First-principles data

formula	symmetry	system	functional	result
CuNi₂Co	P4/mmm	-	phonons alone in PBEsol, with the spins held in order, at 300 K	phonon-limited electrical resistivity at 300 K 2.67 μΩ cm; electron MFP for e-ph scattering ℓe-ph(300 K) 50.1 nm
CoNi2Be3	P-3m1	spin-orbit: if heavy	phonons alone in r²SCAN, at 300 K	phonon-limited electrical resistivity at 300 K 4.45 μΩ cm; electron λ_mfp (300 K, r2SCAN, any SOC correction applied) 34.8 nm
Ti₅LiC₄O₂	P3̄m1	spin-orbit: if heavy	phonons alone in r²SCAN, at 300 K	phonon-limited electrical resistivity at 300 K 15.52 μΩ cm; electron λ_mfp (300 K, r2SCAN, any SOC correction applied) 20.7 nm
AlScB₄	P6/mmm	spin-orbit: if heavy	phonons alone in r²SCAN, at 300 K	phonon-limited electrical resistivity at 300 K 7.68 μΩ cm; electron λ_mfp (300 K, r2SCAN, any SOC correction applied) 16.6 nm
Y₂CaSr₆O₉	P3̄1m	spin-orbit: if heavy	phonons alone in r²SCAN, at 300 K	phonon-limited electrical resistivity at 300 K 31.03 μΩ cm; electron λ_mfp (300 K, r2SCAN, any SOC correction applied) 8.6 nm
TiNiSi-type CoMnGe	-	-	phonons alone in PBEsol, with the spins held in order, at 300 K	phonon-limited electrical resistivity at 300 K 33.85 μΩ cm; electron MFP for e-ph scattering ℓe-ph(300 K) 10.0 nm
Al2B3	R-3m	spin-orbit: if heavy	phonons alone in r²SCAN, at 300 K	phonon-limited electrical resistivity at 300 K 5.88 μΩ cm; electron λ_mfp (300 K, r2SCAN, any SOC correction applied) 18.4 nm
Ta3Mo4Re2Fe	P4/mmm	-	phonons alone in PBEsol, with the spins held in order, at 300 K	phonon-limited electrical resistivity at 300 K 13.68 μΩ cm; electron MFP for e-ph scattering ℓe-ph(300 K) 13.3 nm
Th3As2Se	Immm	spin-orbit: if heavy	the Boltzmann equation for a metal (on r²SCAN's electron-phonon coupling, with PBEsol's spin-orbit correction)	phonon-limited electrical resistivity at 300 K 19.25 μΩ cm; phonon-limited resistivity at 300 K along the most conductive direction (r2SCAN, with any spin-orbit correction) 18.79 μΩ cm; resistivity anisotropy ρ_max/ρ_min (r2SCAN, with any spin-orbit correction) 1.04; electron λ_mfp (300 K, r2SCAN, any SOC correction applied) 7.0 nm; r2SCAN Drude scattering time τ of electrons at 300 K, including any SOC correction 9.1 fs; r2SCAN resistivity of a square wire of width 8 nm at 300 K, including any spin-orbit correction 28.5 μΩ cm
Co₂MnHf	Fm3̄m	-	phonons alone in PBEsol, with the spins held in order, at 300 K	phonon-limited electrical resistivity at 300 K 13.59 μΩ cm; electron MFP for e-ph scattering ℓe-ph(300 K) 21.2 nm
Ti₂ScB₆	R3̄m	spin-orbit: if heavy	phonons alone in r²SCAN, at 300 K	phonon-limited electrical resistivity at 300 K 7.15 μΩ cm; electron λ_mfp (300 K, r2SCAN, any SOC correction applied) 19.0 nm
Cr₂InTe₄	Fd3̄m	-	phonons alone in PBEsol, with the spins held in order, at 300 K	phonon-limited electrical resistivity at 300 K 100.14 μΩ cm; electron MFP for e-ph scattering ℓe-ph(300 K) 5.8 nm